Calculated properties

Q: What does VASP (PBE) and PyCCE give for the NV⁻ defect in 3C-SiC with germanium as the cap atom and an isotopic composition of 3.55% carbon-13 and 4.7% silicon-29?
A: The number of nuclear spins usable as memories per center is 0.807, the spin dephasing time T_2* is 1.39 µs and the T_2^Hahn is 1.01 ms.

Task: estimate the VASP (PBE) and PyCCE result for NV⁻ in diamond with cap Ge and back Ge+Ge at (+2, +2, −2)% strain, 0.57% ¹³C.
Answer: number of nuclear spins usable as memories per center 0.158, spin dephasing time T_2* 4.23 µs and T_2^Hahn 1.70 ms